DFT results

Q: What does DD-RSH-CAM give for Al$_4$GaPAs$_4$ [Imm2, No. 44]?
A: The theoretical smallest direct gap is 2.251 eV.

Q: What does DFT-PBEsol give for Nb3MoAs6 [Cm]?
A: The volume is 18 Å³ per atom.